Relaxed structures from a DFT study of an As vacancy near the interface of Al2O3 on Ga-terminated GaAs(001)

They can include metastable forms and reference structures, such as a clean host or a free molecule. Learned potentials proposed many of the starting structures, and made any amorphous part.

A periodic cell (Al112As95Ga112H4O190, charge +2, net moment 1 μB), relaxed in HSE06:
513
Lattice="11.3358 11.3358 0 -11.3358 11.3358 0 -0.0466 0.1965 31.2178" pbc="T T T"
Ga -2.669 8.696 0.146
Ga 8.668 8.696 0.146
O 1.734 4.09 0.242
Ga -8.764 8.825 0.217
Ga 2.572 8.825 0.219
Ga -3.168 14.085 0.241
Ga 8.168 14.086 0.243
O 1.734 15.425 0.242
Ga -11.202 11.253 0.306
Ga 0.136 11.254 0.308
Ga -5.533 16.84 0.311
Ga 5.804 16.84 0.312
Ga -6.069 11.81 0.475
Ga 5.268 11.811 0.476
Ga 2.866 2.907 0.963
Ga 2.868 14.243 0.963
As -1.519 4.296 1.377
As -1.519 15.632 1.373
As 1.258 7.155 1.462
As -4.265 7.267 1.479
As 7.069 7.269 1.478
As 1.258 18.491 1.461
As -7.235 10.059 1.694
As -1.439 10.051 1.732
As 4.101 10.06 1.696
As 9.896 10.052 1.733
As 4.372 4.444 1.945
As -9.993 12.672 1.906
As 1.347 12.671 1.908
As -4.369 12.803 1.863
As 6.968 12.805 1.864
As 4.375 15.78 1.946
Ga -2.871 5.742 2.905
Ga -2.868 17.082 2.899
Ga -0.113 2.97 2.973
Ga 2.693 5.849 3.015
Ga -0.034 8.533 3.041
Ga -5.724 8.607 2.982
Ga 5.613 8.611 2.986
Ga -0.108 14.31 2.966
Ga 2.695 17.186 3.013
Ga -0.033 19.87 3.04
Ga -2.883 11.382 3.174
Ga 8.453 11.384 3.177
Ga -8.546 11.351 3.284
Ga 2.794 11.352 3.289
Ga -5.63 14.306 3.313
Ga 5.707 14.306 3.317
As 1.331 4.355 4.436
As -1.478 7.122 4.437
As -7.168 7.23 4.447
As 4.164 7.231 4.447
As 1.335 15.691 4.433
As -1.48 18.462 4.434
As -1.485 1.565 4.495
As -4.33 9.957 4.515
As 7.003 9.965 4.518
As -1.481 12.899 4.487
As -4.193 4.435 4.56
As 1.332 9.921 4.574
As 4.216 12.848 4.605
As -7.127 12.851 4.601
As -4.195 15.775 4.552
As 1.33 21.26 4.574
Ga -0.072 0.101 5.892
Ga 2.737 2.953 5.915
Ga -0.061 5.749 5.896
Ga -5.742 5.804 5.874
Ga 5.597 5.809 5.869
Ga -2.885 8.534 5.888
Ga 8.456 8.548 5.886
Ga -0.068 11.438 5.886
Ga -2.844 14.299 5.942
Ga 2.751 14.296 5.913
Ga -0.052 17.095 5.884
Ga -2.856 2.951 5.962
Ga -8.543 8.576 5.96
Ga 2.794 8.577 5.968
Ga -5.709 11.406 5.951
Ga 5.635 11.415 5.973
As 1.342 1.51 7.341
As 4.191 4.375 7.306
As -4.314 7.166 7.346
As 1.357 7.156 7.349
As 7.005 7.19 7.337
As -1.469 9.992 7.3
As 9.858 10.004 7.308
As 1.363 12.831 7.327
As -4.285 12.864 7.326
As 4.2 15.707 7.313
As 1.36 18.496 7.347
As -1.447 4.35 7.37
As -7.134 10.009 7.373
As 4.198 10.008 7.375
As 7.048 12.863 7.357
As -1.441 15.692 7.363
Ga -2.871 11.428 8.691
Ga 8.466 11.423 8.739
Ga -5.728 14.273 8.701
Ga -0.017 14.267 8.736
Ga 5.602 14.278 8.749
Ga -2.882 17.126 8.726
Ga 2.799 17.108 8.749
Ga -0.048 19.948 8.744
Ga -0.071 2.909 8.776
Ga -2.903 5.737 8.767
Ga 2.791 5.766 8.757
Ga -5.725 8.578 8.763
Ga -0.051 8.601 8.758
Ga 5.619 8.607 8.784
Ga -8.579 11.416 8.755
Ga 2.78 11.427 8.776
As 1.369 4.336 10.141
As -4.228 10.002 10.148
As 1.386 15.677 10.147
As -7.145 7.197 10.205
As -1.487 7.179 10.162
As 4.181 7.198 10.197
As 1.369 10.002 10.213
As 7.052 10.033 10.165
As -1.418 12.768 10.154
As 4.205 12.845 10.174
As 9.855 12.819 10.2
As -7.143 12.882 10.164
As -4.354 15.714 10.164
As 7.018 15.669 10.206
As -1.485 18.537 10.164
As 1.364 21.349 10.219
Ga -2.634 14.478 11.297
Ga -5.878 11.219 11.381
Ga -0.044 5.759 11.54
Ga 0 17.143 11.518
Ga 2.707 2.903 11.576
Ga -5.721 5.783 11.611
Ga 5.623 5.842 11.627
Ga -2.877 8.57 11.623
Ga 8.448 8.627 11.593
Ga 5.645 11.435 11.587
Ga 11.274 11.428 11.639
Ga 8.402 14.199 11.622
Ga 2.771 14.255 11.564
Ga 2.784 8.598 11.676
Ga -0.005 11.418 11.672
Ga 2.777 19.93 11.66
As -1.443 4.314 12.918
As 4.118 4.378 12.909
As -1.396 15.688 12.949
As 1.319 7.135 13.036
As -4.348 7.247 13.046
As 6.987 7.295 13.042
As -1.447 9.968 13.039
As 4.261 10.043 13.033
As 4.154 15.686 12.953
As 1.348 1.536 13.056
As -7.073 10.043 13.088
As 9.878 9.981 13.054
As 6.994 12.801 13.104
As 1.404 12.869 13.052
As 1.346 18.477 13.058
Ga -2.859 17.136 14.221
Ga -2.846 5.753 14.252
Ga -8.495 11.511 14.435
Ga -0.025 14.298 14.446
Ga 5.488 14.286 14.409
Ga -0.081 2.993 14.453
Ga 2.751 5.736 14.464
Ga -0.023 8.583 14.52
Ga -2.879 11.243 14.529
Ga 8.431 11.321 14.496
Ga 2.901 11.493 14.452
Ga 2.791 17.037 14.454
Ga -0.032 19.927 14.498
Ga -5.765 8.584 14.615
Ga 5.542 8.64 14.606
Ga -6.151 14.568 14.688
As -4.351 4.449 15.585
As -4.309 15.775 15.582
As -1.496 7.042 15.832
As -9.755 9.956 15.792
As 1.595 9.95 15.786
As -1.464 12.817 15.774
As 9.865 12.829 15.807
As -1.502 18.379 15.83
As 4 7.22 15.893
As 3.993 18.549 15.902
As 1.349 4.317 15.964
As 4.116 12.99 16
As 1.365 15.651 15.962
As -4.248 9.933 16.107
As 7.089 9.961 16.092
As -7.269 12.946 16.053
Ga -3.097 14.198 16.904
Ga 8.216 14.235 16.905
Ga -11.123 11.525 16.986
Ga 0.237 11.517 16.981
Ga -5.729 5.825 17.051
Ga 5.609 5.849 17.058
Ga 5.817 11.744 17.241
Ga 0.162 5.987 17.347
Ga -5.493 11.726 17.253
Ga 0.163 17.313 17.337
Ga -3.127 7.982 17.38
Ga -3.139 19.364 17.356
Ga 2.379 14.053 17.626
Ga 2.32 2.737 17.658
Ga 2.628 8.607 17.739
Ga 2.629 19.935 17.733
O 0.895 7.69 17.919
O -4.332 13.111 17.887
O 6.999 13.118 17.893
O 0.89 19.024 17.907
O -4.686 7.156 17.966
O 6.656 7.165 17.96
H -6.307 16.073 18.005
H 5.002 16.086 18.027
O -10.064 12.569 18.201
O 1.288 12.567 18.19
O -0.166 10.405 18.433
O -0.168 21.738 18.433
O -2.628 3.695 18.465
O -2.623 15.021 18.451
O -7.029 8.399 18.647
O 4.308 8.399 18.643
O -6.541 11.242 18.696
O 4.794 11.24 18.7
Al -0.243 8.704 18.832
Al -0.249 20.036 18.823
O -0.082 5.079 18.93
O -1.913 7.996 18.878
O -0.084 16.413 18.924
O -1.923 19.342 18.862
O 2.821 3.897 19.017
O 2.824 15.22 19.008
O -9.01 9.984 19.221
O 2.328 9.983 19.223
Al -3.797 13.769 19.513
Al 7.542 13.771 19.512
Al -5.536 7.614 19.561
Al 5.801 7.619 19.56
Al -10.227 11.282 19.574
Al 1.116 11.288 19.57
Al -1.313 3.877 19.695
Al -1.31 15.21 19.689
Al -7.301 9.749 19.807
Al 4.044 9.756 19.8
Al -6.136 12.129 20.126
Al 5.207 12.131 20.125
O -4.956 15.115 20.073
O 6.381 15.116 20.079
Al -6.962 15.386 20.107
Al 4.376 15.385 20.096
Al 1.373 16.09 20.141
Al 1.369 4.763 20.153
O 4.901 6.043 20.212
O 4.904 17.383 20.221
O -2.204 2.307 20.317
O 1.875 6.603 20.3
O -4.423 12.096 20.317
O 6.918 12.097 20.323
O -2.208 13.642 20.312
O 1.875 17.936 20.291
O 0.34 3.174 20.357
O -4.008 6.908 20.409
O -5.272 9.313 20.433
O 6.069 9.315 20.426
O 0.336 14.505 20.352
O -4.009 18.242 20.404
Al -2.468 7.684 20.601
O -0.025 8.602 20.6
Al -2.469 19.022 20.589
O -0.03 19.932 20.592
O -6.994 13.572 20.702
O 4.345 13.571 20.701
Al -4.112 5.195 20.815
O -0.444 11.278 20.778
O 10.892 11.274 20.779
Al -4.112 16.531 20.813
O -2.299 4.92 20.865
O -2.301 16.25 20.857
O -9.487 12.221 21.003
O 1.852 12.221 21.002
Al 3.461 6.689 21.056
O -2.607 9.368 21.11
O 8.728 9.367 21.107
Al 3.458 18.022 21.055
O -7.487 8.435 21.162
O 3.859 8.434 21.157
Al -4.012 10.502 21.21
Al 7.325 10.502 21.208
O -7.066 11.022 21.185
O 4.276 11.02 21.187
O 3.069 4.657 21.291
O 3.068 15.99 21.283
Al 0.565 7.078 21.425
Al -1.602 12.46 21.357
Al 9.734 12.458 21.359
Al 0.563 18.408 21.416
Al -0.944 9.802 21.602
O 0.291 16.63 21.645
Al -0.946 21.132 21.6
Al 0.892 2.207 21.675
O 0.293 5.299 21.653
Al 0.892 13.542 21.672
Al -7.96 12.525 21.835
Al 3.38 12.525 21.832
O -1.457 18.472 22.048
O -1.454 7.14 22.057
O -2.776 11.575 22.224
O 8.564 11.571 22.228
Al -6.312 9.259 22.265
Al 5.023 9.263 22.266
Al -1.355 5.265 22.401
Al -1.355 16.599 22.394
O -4.586 5.2 22.528
O -4.589 16.534 22.525
O -0.573 1.844 22.621
O -0.574 13.182 22.619
O 2.166 2.729 22.82
O -4.869 10.322 22.843
O 6.469 10.321 22.842
O 2.165 14.066 22.818
O 3.545 6.557 22.922
O 3.543 17.89 22.92
Al 2.98 4.474 23.047
O 1.048 7.683 23.026
O -5.294 7.866 23.042
O 6.042 7.866 23.042
Al 2.979 15.809 23.041
O 1.047 19.016 23.018
O -2.319 3.853 23.314
Al -5.949 6.18 23.336
Al 5.387 6.182 23.339
O -0.59 9.686 23.331
O -4.666 13.441 23.268
O 6.672 13.441 23.269
O -2.321 15.189 23.309
O -0.59 21.017 23.328
O -7.35 12.181 23.463
O 3.985 12.182 23.462
Al -4.112 15.126 23.512
Al 7.225 15.126 23.513
O -7.615 9.398 23.603
O 3.72 9.399 23.602
O -6.709 15.713 23.627
O 4.627 15.712 23.624
Al -0.688 7.62 23.837
Al 2.641 7.919 23.807
Al -3.677 11.678 23.76
Al 7.66 11.677 23.761
Al -0.688 18.955 23.832
Al 2.64 19.253 23.802
Al -1.5 2.456 24.003
O -0.706 5.824 24.027
Al -1.501 13.793 24.001
O -0.706 17.159 24.021
Al -4.196 8.853 24.098
Al 7.141 8.852 24.098
O -9.847 12.011 24.276
O 1.488 12.012 24.276
Al -6.001 12.945 24.282
Al 5.335 12.945 24.282
Al 0.38 10.657 24.479
Al -8.257 10.888 24.458
Al 3.078 10.89 24.458
Al 0.379 21.991 24.476
Al 1.533 2.559 24.616
O 2.02 4.43 24.56
O -3.091 10.184 24.568
O 8.245 10.183 24.569
Al 1.533 13.896 24.613
O 2.021 15.766 24.556
O -2.56 7.808 24.687
O -2.561 19.143 24.685
O -2.577 12.726 24.837
O 8.759 12.725 24.839
O -0.181 3.08 24.956
O 1.765 9.679 25.014
O -0.181 14.417 24.953
O 1.764 21.013 25.01
O -6.034 6.28 25.086
O 5.304 6.281 25.089
O -4.912 11.826 25.212
O 6.423 11.826 25.213
O -4.519 15.544 25.158
O 6.815 15.544 25.158
Al -0.465 4.799 25.396
Al -6.326 15.787 25.417
Al 5.008 15.787 25.414
Al -0.464 16.137 25.392
O 2.317 7.177 25.475
Al -1.855 9.38 25.507
O -6.659 13.979 25.516
O 4.676 13.979 25.515
O 2.317 18.512 25.471
Al -1.855 20.714 25.505
O -0.317 8.172 25.574
O -5.22 8.95 25.627
O 6.116 8.95 25.627
O -0.317 19.505 25.571
O -0.729 10.774 25.829
O -0.728 22.107 25.827
O -7.345 11.389 25.933
O 3.99 11.39 25.933
Al 2.241 5.454 26.015
Al 2.242 16.789 26.012
Al 1.331 8.459 26.235
Al 1.331 19.794 26.232
O -1.943 5.127 26.328
Al -5.479 7.328 26.347
Al 5.858 7.329 26.349
O -1.941 16.464 26.325
O 2.024 2.29 26.373
Al -5.686 10.518 26.371
Al 5.649 10.518 26.371
Al -3.545 12.483 26.417
Al 7.79 12.483 26.418
O 2.023 13.627 26.372
Al -2.372 7.093 26.503
Al -2.37 18.428 26.501
O 3.75 4.863 26.643
Al -7.634 13.058 26.598
Al 3.701 13.059 26.598
O 3.75 16.199 26.642
Al -3.729 4.567 26.711
O 0.623 5.225 26.733
Al -3.727 15.903 26.712
O 0.624 16.561 26.73
O -3.993 6.5 26.82
O -3.991 17.836 26.822
O -3.414 14.112 27.035
O 7.922 14.113 27.036
O -2.458 8.904 27.099
O -2.457 20.238 27.098
O -6.725 7.233 27.584
O 4.612 7.233 27.586
Al -0.8 11.081 27.557
Al 10.535 11.08 27.555
O -4.656 11.49 27.61
O 6.678 11.491 27.611
Al 0.859 2.292 27.773
O 2.087 9.015 27.753
O -6.505 9.836 27.845
O 4.831 9.836 27.846
O -2.264 12.015 27.8
O 9.071 12.013 27.8
Al 0.86 13.629 27.773
O -5.292 15.863 27.785
O 6.045 15.863 27.787
O 2.087 20.351 27.75
O -0.662 3.157 27.987
O -1.385 6.91 27.991
O -10.642 11.886 28.023
O 0.694 11.887 28.024
O -0.662 14.493 27.986
O -1.383 18.245 27.99
Al -0.932 5.168 28.085
Al -0.929 16.503 28.083
O -6.986 13.01 28.211
O 4.349 13.01 28.211
Al 4.504 5.537 28.255
Al 4.505 16.872 28.254
Al -2.322 2.654 28.42
Al -7.591 8.539 28.386
Al 3.745 8.539 28.388
Al -2.322 13.989 28.419
O -0.325 9.694 28.508
O -0.325 21.029 28.507
O -2.713 4.511 28.732
O -2.714 15.846 28.729
Al -1.672 8.541 28.757
Al -6.499 11.314 28.762
Al 4.838 11.315 28.762
Al -1.672 19.875 28.756
Al -9.91 10.352 28.908
Al 1.426 10.352 28.91
O 1.86 2.83 29.117
O 3.037 5.369 29.115
O 1.86 14.165 29.117
O 3.039 16.703 29.116
Al -3.639 11.454 29.207
Al 7.697 11.454 29.208
Al -4.387 4.862 29.273
O -8.309 11.288 29.282
O 3.027 11.287 29.283
Al -4.388 16.197 29.271
Al -8.199 13.047 29.523
Al 3.137 13.047 29.524
O 0.099 5.338 29.574
O 0.101 16.674 29.572
O -5.649 6.032 29.723
O 5.685 6.031 29.722
O -2.911 9.843 29.711
O 8.426 9.843 29.711
Al 1.713 4.57 29.784
Al 1.715 15.905 29.784
O -3.04 13.185 29.872
O 8.296 13.185 29.873
O -7.822 8.477 30.062
O 3.516 8.476 30.065
O -5.323 11.452 30.077
O 6.013 11.453 30.078
H -0.568 0.971 30.403
H -0.566 12.308 30.405
O -1.551 7.721 30.462
O -1.551 19.057 30.461
O 1.178 10.148 30.696
O 1.178 21.484 30.695
O -4.421 15.571 30.911
O 6.915 15.571 30.911
O -7.4 13.303 31.047
O 3.937 13.303 31.048
Ga -0.476 6.257 31.121
Ga -0.475 17.593 31.118
